Simulation summary

Bi2MgS4 [C2/m], Pb on Bi's site
functional: the study of a defect (r2SCAN+rVV10, against HSE06's band edges)
ΔEf of the defect at midgap under optimal growth conditions for its formation: -0.06 eV